Simulation summary

Formula  Case  Theory  Remark  Result
MgO  V<sub>Mg</sub>–Ti<sub>Mg</sub> center, charge +2, spin 1, about C2v symmetry, nucleus: O with 6 Mg at 2.07 to 2.13 Å, 2.96 Å from the atom with the most spin, mean of 2 alike  HSE06  HSE06, which gave the structure, may spread the hole too far  oxygen-17 hyperfine interaction tensor eigenvalue closest to zero 1.50 MHz; intermediate-magnitude principal value of the ¹⁷O hyperfine tensor 1.57 MHz; largest-magnitude principal value of the ¹⁷O hyperfine tensor -4.91 MHz; A<sub>iso</sub>^core(¹⁷O) 1.69 MHz
β-Si<sub>3</sub>N<sub>4</sub>(0001) with respective NH<sub>2</sub> and NH surface densities of 6.0 and 6.0 nm⁻²  reaction N-H* + B(OMe)3 → N-B(OMe)2* + MeOH (first ligand exchange), cell area 1.50 nm²  r2SCAN+rVV10  charges from the smooth valence density  effective Bader charge at the TS geometry of the B atom taking part in the reaction 2.38 e; effective Bader charge at the TS geometry of the O atom taking part in the reaction -1.28 e
amorphous ternary oxide containing gallium and zinc in a mole ratio of 1 to 5  Zn atom (bonded to 4 O; 2.56 Å from the defect) at an O vacancy (charge 0; the missing O was bonded to 1 Ga and 3 Zn; nearest metals Ga at 1.6 Å, Zn at 1.7 Å, Zn at 2.6 Å, Zn at 2.8 Å and Ga at 3.2 Å)  r2SCAN  not checked against measurements; a learned potential made the glass; with the core hole its sign may differ  Zn 1s binding energy shift in the initial-state approximation, relative to the Zn mean in the pristine film 0.64 eV; initial-state contribution to the Zn 1s binding energy shift, referenced to the same atom with no defect present 0.28 eV
TS for the homogeneous vapor-phase exchange of ligands that converts TaBr<sub>5</sub> and BCl<sub>3</sub> into TaBr<sub>4</sub>Cl and BBrCl<sub>2</sub>  singlet PES, step 1/2  ωB97X-D3(BJ)  -  Ta-Br internuclear distance for the bond broken in going from reactants to products 2.55 Å; Mayer bond order for the tantalum–bromine bond that undergoes cleavage in the reaction 0.85; B-Cl internuclear distance for the bond broken in going from reactants to products 1.84 Å; Mayer bond order for the boron–chlorine bond that undergoes cleavage in the reaction 0.99; Ta–Cl separation for the bond created by the reaction 2.70 Å; MBO of the Ta–Cl bond that forms in the reaction 0.40
formation of HCOO* and H* from HCOOH* on the Ir(111) slab with EtCp preadsorbed at a surface density of 1.9 nm⁻²  supercell area of 1.61 nm²  harmonic transition-state theory on RPBE//rev-vdW-DF2  -  decadic logarithm of the forward rate coefficient in s⁻¹ at 200 °C 6.1; decadic logarithm of the forward rate coefficient in s⁻¹ at 300 °C 7.0; decadic logarithm of the forward rate coefficient in s⁻¹ at 400 °C 7.7; common logarithm of the rate constant of the back reaction in s⁻¹ per site, at 300 °C and unit coverages 3.3
otherwise H-covered Si(001)-2×1  band of the O-H stretch of OH bonded to Si (one mode per cell) at the reacting site after the step H2O(g) → OH* + H* (at the two atoms of one dimer (bare Si and bare Ge)), 2.4 nm² cell  PBEsol  not checked against measurements; the product may have lower forms; rough, from few k-points  in-plane IR intensity per cell (x + y) 140 km/mol
(0001)-oriented α-Al<sub>2</sub>O<sub>3</sub> with a hydroxylated surface (15.3 bridging OH sites/nm²)  band of the wag of SiH2 bonded to Cl and O (mixed with the scissor of SiH2 bonded to Cl and O; one mode per cell) at the reacting site after the step O-H* + SiH2Cl2 → O-SiH2Cl* + HCl, 1.4 nm² surface cell  r2SCAN+rVV10  not checked against measurements; the product may have lower forms  IR band intensity per simulation cell (electric field along the surface normal) 17 km/mol
Mo(110) with no preadsorbed species  band of the antisymmetric Mo-C stretch of C bonded to three Mo, O and W (the 3rd highest in wavenumber of 3 such; one mode per cell) at the reacting site after the step W(CO)6 → W(CO)5* + CO*, 1.1 nm² surface cell  r2SCAN+rVV10  such values missed their lab check in r2SCAN+rVV10; the product may have lower forms  harmonic frequency 329 cm^-1
4H-SiC  Ti<sub>Si</sub>–F<sub>C</sub> center, 4H polytype, charge 0, spin 1/2, on the hexagonal site of Si and the quasi-cubic site of C, about Cs symmetry, nucleus: Si with 4 C at 1.88 to 1.90 Å, 5.21 Å from the atom with the most spin, mean of 2 alike  HSE06  the isotropic part lacks core polarization  ²⁹Si A-tensor principal component of least magnitude -15.8 MHz; middle principal silicon-29 HFC value by magnitude -16.3 MHz; ²⁹Si A-tensor eigenvalue of greatest magnitude -20.2 MHz
HF attack on the Si-O bond of the cluster Si(OH)<sub>3</sub>-OC<sub>2</sub>H<sub>5</sub> representing deposited SiO<sub>2</sub>, aqueous phase  3 extra explicit H2O, [etchant] = 1 M, associative pathway  B3LYP-D4/C-PCM  this method missed its lab check  G(top) − G(bottom) at 25 °C for the two points that set the ωB97M-V barrier 70.0 kJ/mol
amorphous In-Ga-Zn-O (In:Ga:Zn = 1:3:2)  Zn atom (bonded to 4 O; 3.45 Å from the defect) at interstitial H (charge -1; as H on metal; nearest metals Ga at 1.6 Å, Zn at 1.8 Å, Ga at 3.1 Å, In at 3.2 Å and Ga at 3.3 Å)  r2SCAN  such values missed their lab check; a learned potential made the glass; usually not the lowest form at this charge  ⁶⁷Zn C_Q -21.2 MHz; quadrupolar asymmetry 0.61
low quartz (SiO<sub>2</sub>)  Zr<sub>Si</sub>–F<sub>O</sub> center, charge 0, spin 1/2, about C1 symmetry, nucleus: O with 2 Si at 1.62 Å, 3.32 Å from the atom with the most spin  HSE06  this charge is never the stable one  oxygen-17 hyperfine interaction tensor eigenvalue closest to zero -9.04 MHz; intermediate-magnitude principal value of the ¹⁷O hyperfine tensor -9.10 MHz; largest-magnitude principal value of the ¹⁷O hyperfine tensor -12.3 MHz; A<sub>iso</sub>^core(¹⁷O) 0.47 MHz